| Formula | System | Theory | ¹⁴N Fermi contact hyperfine constant [MHz] | Dipolar hyperfine coupling T of ¹⁴N (A∥ = A$_{iso}$ + 2T) [MHz] | ¹⁴N NQCC [MHz] | Voronoi spin population of the atom [electrons] |
|---|---|---|---|---|---|---|
| AlN (aluminum nitride) | N-Si pair (N$_\text{i}$–Si$_\text{Al}$), charge +1, spin 1/2, about Cs symmetry, nucleus: N with 1 N at 1.35 Å and 3 Al at 1.88 to 1.96 Å, 1.35 Å from the atom with the most spin | PBEsol on HSE06 geometries | 4.56 | 16.7 | -4.13 | 0.306 |